HfSi2 (hafnium disilicide) (space group Cmcm), interstitial O atom | RPBE (remark: not checked against measurements) | relative formation energy of O (most stable site = 0) under extreme Hf-rich conditions, at which a native defect forms at no energy cost: 0.95 eV | relative formation energy of O (most stable site = 0) under extreme Si-rich conditions, at which a native defect forms at no energy cost: 0.55 eV | ΔEf relative to the most stable O site (midpoint chemical potentials): 0.52 eV